Computed values

bare (0001) face of ruthenium, RuO4 adsorbed on a full inhibitor layer of benzotriazole (bound by benzotriazole → C6H5N3*; 1.9 per nm²), less one molecule per cell,, surface cell area 1.57 nm²; transition-state theory on r2SCAN+rVV10 (remark: not checked against measurements; with estimated vibrations); activation energy for molecular desorption from the Arrhenius equation at 250 °C 4.43 eV; log10(A_des / s⁻¹) for molecular desorption at 250 °C 17.7; log10 of the molecular desorption rate constant in s⁻¹ at 150 °C -35.1; log10 of the molecular desorption rate constant in s⁻¹ at 250 °C -25.0; log10 of the molecular desorption rate constant in s⁻¹ at 350 °C -18.2